Ga3PAs2 (P3m1), P3m1 order with 17% unlike pairs
functional: PET-MAD-S 1.6+D3(BJ) (machine-learned potential)
total energy with respect to the P63mc-ordered phase: -1.504 meV/atom

C2 Si1 Ti1 (P3m1), P3m1 configuration, 25% heteroatomic pairs
functional: r2SCAN
remark: doubtful: it includes the strain energy of another functional's geometry
total energy with respect to the P63mc-ordered phase: -33.45 meV/atom

Mg1 O3 Zn2 (P3m1), P3m1 configuration, 33% heteroatomic pairs
functional: PBE+D3(BJ)
remark: doubtful: it includes the strain energy of another functional's geometry
total energy with respect to the P63mc-ordered phase: -0.316 meV/atom

Al1 Ga2 N3 (P3m1), P3m1 configuration, 17% heteroatomic pairs
functional: PBE+D3
remark: doubtful: it includes the strain energy of another functional's geometry
total energy with respect to the P63mc-ordered phase: 1.460 meV/atom

C2 Si1 Zr1 (P3m1), P3m1 configuration, 12% heteroatomic pairs
functional: PBEsol
total energy with respect to the P63mc-ordered phase: -68.49 meV/atom

Al2 Ga1 N3 (P3m1), P3m1 configuration, 17% heteroatomic pairs
functional: PBEsol
total energy with respect to the P63mc-ordered phase: -1.077 meV/atom

Al1 C1 Cr1 Ti1 (P-6m2), P3m1 configuration, 0% heteroatomic pairs
functional: PBE
remark: doubtful: it includes the strain energy of another functional's geometry
total energy with respect to the P63mc-ordered phase: 29.14 meV/atom

C2 In1 Nb1 (P3m1), P3m1 configuration, 38% heteroatomic pairs
functional: PBE
remark: doubtful: it includes the strain energy of another functional's geometry
total energy with respect to the P63mc-ordered phase: 46.99 meV/atom